Simulation summary

1. tetragonal Zr2HCl [P-4m2], Hf replacing Zr, substituted fraction x = 1/16: MACE-MPA-0 (machine-learned potential) (remark: doubtful: it relaxed to a cell whose proportions differ from the given one's by over 8%) substitutional energy 0.14 eV
2. trigonal Ga2InAs3 [P3m1], (11-20) surface, thickness t = 6.3 Å: vdW-DF-cx (remark: doubtful: it includes the strain energy of another functional's geometry) surface energy per unit area 0.70 J/m^2
3. Cd2SeTe [R3m], (11-20) surface, 9.1 Å film: HSE06@PBE E_vac − E_VBM 5.97 eV
4. trigonal SnHfS4 [P-3m1], neutral S on the Sn site, 24-atom simulation cell: HSE06@PBE theoretical widest gap in the density of states around EF 1.797 eV, theoretical E_gap (HOMO-LUMO) 1.797 eV
5. manganese selenide, (001) surface slab, thickness ≈ 10 Å, Fe substituted for the outermost Mn: DFT (PBEsol) average DOS within approximately ±0.2 eV of the Fermi level 1.149 states/eV per atom, spin polarization around the Fermi energy -50.28 %, highest spin magnetic moment among all atomic sites 3.518 Bohr magnetons
6. monoclinic zirconium trialuminide [C2/m]: SCAN average DOS within approximately ±0.4 eV of the Fermi level 0.248 states/eV per atom
7. 3R-NbSe2 [R3m], sheet, 2 layers: DFT-LDA energy of cleavage 0.32 J/m^2
8. MoSi2C3 [Imm2]: r2SCAN meta-GGA average DOS within approximately ±0.2 eV of the Fermi level 0.385 states/eV per atom
9. hexagonal Ge3C [P63mc], (11-20) surface, thickness t = 3.7 Å: PET-OMAD-S (machine-learned potential) surface energy per unit area 0.54 J/m^2
10. TlIn [Imma], (110) surface, 8.4 Å film: DFT (PBE) mean nearest-neighbour distance 3.313 Å, film thickness (nucleus to nucleus) 6.058 Å, shortest interatomic distance d_min 3.231 Å
11. diaspore (HAlO2) [Pnma], (010) surface, thickness t = 4.3 Å: PBE0@PBE E_vac − E_VBM 10.32 eV
12. trigonal CrMoW2N4 [P-3m1]: DFT (PBEsol) (remark: doubtful) average DOS within approximately ±0.4 eV of the Fermi level 0.500 states/eV per atom